First-principles data

formula  space group  case  functional  magnetic moment per atom [μB/atom]  experiment
NdOI  #129  -  rVV10  1.0  -
VPtSe3Te  Pm  -  rev-vdW-DF2  0.2  -
TiMnPd$_{6}$  #123  -  r2SCAN meta-GGA  0.6  -
MnPd$_{2}$Al$_{4}$  #166  FM spin arrangement  HSE06 hybrid DFT  0.5  -
FeNi7  P-6m2  -  HSE06 hybrid DFT  1.1  -
Co3PtNi2  P3m1  -  HISS  1.3  -
Fe$_{2}$Pd$_{2}$Ni$_{5}$  #12  -  r2SCAN meta-GGA  1.2  -
Ta$_{2}$CrSi$_{2}$C$_{5}$  #156  -  r2SCAN meta-GGA  0.2  -
Co2Cu7  P-31m  -  DFT (PBEsol)  0.3  -
L12 FePd$_{3}$  -  under uniaxial strain of -1.6% in the [110] direction  DFT-LDA  1.1  unstrained FePd3 (Cu3Au type (L1_2), Pm-3m): saturation moment per atom = 0.975 μB
U$_{4}$ReOsAl$_{6}$  #164  under uniaxial strain of +4.5% in the [0001] direction, other dimensions fixed  DFT-LDA  0.6  -
Mg$_{4}$Co$_{2}$NiZn  #166  -  r2SCAN meta-GGA  0.4  -
Ba$_{2}$MnB$_{2}$O$_{6}$  #12  AFM stacking of FM (110) layers  r2SCAN+SOC  0.0  -
wolframite-type MnMoO$_{4}$  #13  at the lattice parameters of MgMoO$_{4}$  DFT (PBEsol)  0.8  -
YCr$_{2}$AlO$_{6}$  #146  -  WC  0.6  -
Rb$_{4}$Mn$_{2}$O$_{5}$  #15  -  r2SCAN meta-GGA  0.7  -